First-principles data

- Bi2InTe4 in R-3m: r2SCAN+rVV10, from the Fermi surface mean plasma energy ħω_p 2.55 eV
- Ti3C2N in Immm: r2SCAN, from the Fermi surface mean plasma energy ħω_p 5.22 eV